Calculated properties

* monoclinic MgS2O6 (P21/c): r²SCAN energy of formation -1.77 eV/atom
* Y3Ni2Ge3Si (P-62m): r²SCAN density 6.10 g/cm³, energy above competing phases 43 meV/atom, cohesive energy 5.05 eV/atom, states at Fermi level 0.35 per eV per atom
* orthorhombic Be4SiN4 (Pmma): GGA-PBE density 2.97 g/cm³, cohesive energy 5.59 eV/atom
* orthorhombic NaBi3O4Br2 (Amm2): r2SCANh volume 19.5 Å³/atom
* tetragonal Th2Ru5PdC2 (P4/mmm), treated as non-magnetic: r2SCAN+rVV10 computed band gap 0.00 eV
* tetragonal BaLa2CoO5 (I4/mcm): r²SCAN net moment 0.00 μB/atom
* hexagonal Na2LiSb (P63/mmc): r2SCAN+rVV10 density 2.86 g/cm³, energy above competing phases 0 meV/atom, cohesive energy 2.30 eV/atom
* rhombohedral Na3AgTe2 (R-3c): r²SCAN energy of formation -0.84 eV/atom
* tetragonal MoAl (P4/nmm): r²SCAN energy of formation -0.25 eV/atom
* KNbF5 (C2/c): r²SCAN (remark: the magnetic order is undecided) net moment 0.14 μB/atom
* A15 Mo3Al (Pm-3n): r²SCAN net moment 0.00 μB/atom
* orthorhombic Cs2Tl3I5Br2 (Amm2): r2SCAN+rVV10 net moment 0.00 μB/atom
* rhombohedral Zn2GaZr2N5 (R3m): r2SCAN+rVV10 energy of formation -1.07 eV/atom
* monoclinic Cs3LaF6 (P21/c): r²SCAN net moment 0.00 μB/atom
* Lu2Co12P7 (P-6): r²SCAN volume 11.6 Å³/atom
* orthorhombic YUSe5 (Pmmn): r²SCAN (remark: the magnetic order is undecided) largest atomic moment 1.91 μB, magnetisation 0.14 T, size of the spin polarisation at Fermi level 34 %, lead of parallel spins over the best other order 2 meV per magnetic atom
* rhombohedral TlIrS2 (R-3m): r2SCAN+rVV10 density 9.48 g/cm³, energy above competing phases 37 meV/atom
* cubic LaNi4F12 (Im-3): r²SCAN computed band gap 0.00 eV
* double perovskite Ba2ScTaO6 (Fm-3m): r²SCAN electronic permittivity by r2SCAN 4.55
* hexagonal LiYSi (P-62m): GGA-PBE volume 20.0 Å³/atom
* Cs5Sc3Sb2Te10 (C2/m): r2SCAN+D3 volume 36.9 Å³/atom
* tetragonal NaRu4P4 (P4/nmm): r2SCAN+rVV10 net moment 0.00 μB/atom
* tetragonal Np3Ru4In5 (P4/mmm): GGA-PBE energy of formation 0.00 eV/atom
* orthorhombic Ca2AlSi2 (Cmcm): r²SCAN computed band gap 0.00 eV